First-principles data

TiZrHfTe6 (space group P312, trigonal)
functional: BEEF-vdW
V/N: 31.0 Å3/atom

Zr2Sc8CdMg (space group I4/mmm, tetragonal)
functional: vdW-DF2
V/N: 24.3 Å3/atom

Sn2K2PSb (space group P3m1, trigonal)
functional: r2SCAN
V/N: 33.2 Å3/atom

SnSi5 (space group I-4m2, tetragonal), uniaxial [001] strain of +3%
functional: PET-OMAD-S (machine-learned potential)
V/N: 22.3 Å3/atom